Compound	System	Method	Remark	Transition-state energy relative to that on the clean surface, both referenced to the gas phase [eV]
reaction MoCp2Cl2* + O* → MoCpCl2* + cyclo[CH(O)CHCHCHCH]* on Mo(110) precovered with 9.1 O per nm²	1.75 nm² of surface per periodic cell	optB88-vdW//rev-vdW-DF2	the same calculation in rev-vdW-DF2 missed its lab check on clean surfaces' barriers; the barrier may be far too high, as the path may not begin at the reactant's lowest pose; the clean surface was searched harder than the layer; only an estimate, as no saddle converged; it binds differently on the clean surface; the clean surface's cell may differ in width; the clean surface's value is doubtful	1.14
reaction Ni(tmeda)Cl2* → Ni(tmeda)Cl* + Cl* on Ni/Si-terminated NiSi(111) precovered with 5.2 CH3 per nm²	1.54 nm² cell, tmeda: tetramethylethylenediamine	optB88-vdW//rev-vdW-DF2	the same calculation in rev-vdW-DF2 missed its lab check on clean surfaces' barriers; DFT didn't follow the whole path; it binds differently on the clean surface	2.42
reaction Ir(hfac)(CO)2* → Ir(CO)2* + hfac* on Ir(111) precovered with 5.0 O per nm²	1.61 nm² cell, hfac: hexafluoroacetylacetonate	r2SCAN+rVV10//rev-vdW-DF2	the same calculation in rev-vdW-DF2 missed its lab check on clean surfaces' barriers; the barrier may be far too high, as the path may not begin at the reactant's lowest pose; DFT didn't follow the whole path; the clean surface's value is doubtful	0.92
the reaction RhH(PF3)4* → RhH(PF3)3* + PF3* on Rh(111) precovered with 5.7 CO per nm²	1.57 nm² cell	r2SCAN+rVV10//rev-vdW-DF2	the same calculation in rev-vdW-DF2 missed its lab check on clean surfaces' barriers; the slab's lower magnetic state isn't used; it binds differently on the clean surface; the clean surface's value is doubtful	0.05
the reaction Ni(CO)4* → Ni(CO)3* + CO* on Al/Ni-terminated NiAl(110) precovered with 22.4 Ni per nm²	0.94 nm² cell	rev-vdW-DF2	this method missed its lab check on clean surfaces' barriers; the clean surface was searched harder than the layer; the clean surface's value is doubtful	-0.68
the reaction Ru(cymene)(tmm)* + O* → Ru(cyclo[C(C(CH3)2)CHCHC(CH3)CHCH])(tmm)* + OH* on Ru(0001) precovered with 7.5 O per nm²	1.59 nm² cell, cymene: p-cymene, tmm: trimethylenemethane	rev-vdW-DF2	this method missed its lab check on clean surfaces' barriers; the clean surface's cell may differ in width; the clean surface's value is doubtful	0.86
dissociation of adsorbed Nb(CH3)3Cl2 into adsorbed Nb(CH2)(CH3)2Cl2 and H on the Cl-covered, Si-terminated NbSi2(10-12) surface (7.8 Cl nm⁻²)	1.53 nm² of surface per periodic cell	r2SCAN+rVV10//rev-vdW-DF2	the same calculation in rev-vdW-DF2 missed its lab check on clean surfaces' barriers; the layer has a lower arrangement that the search missed; the surface itself rearranges; the layer rearranges into a higher form than its reference, and a lower one may exist; it binds differently on the clean surface	2.50
the reaction Cu(hfac)(cod)* → Cu(CF3C(O)CC(CF3)O)(cod)* + H* on Al-terminated θ-CuAl2(001) precovered with 15.9 Al per nm²	1.83 nm² cell, cod: 1,5-cyclooctadiene, hfac: hexafluoroacetylacetonate	optB88-vdW//rev-vdW-DF2	the same calculation in rev-vdW-DF2 missed its lab check on clean surfaces' barriers; the surface itself rearranges; the clean surface was searched harder than the layer; it binds differently on the clean surface	0.53
the reaction Si2H6* → 2 SiH3* on Si-terminated CoSi2(111) precovered with 3.4 (EtCp) per nm²	1.49 nm² cell	rev-vdW-DF2	this method missed its lab check on clean surfaces' barriers; the layer has a lower arrangement that the search missed; DFT didn't follow the whole path; the clean surface's cell may differ in width	1.29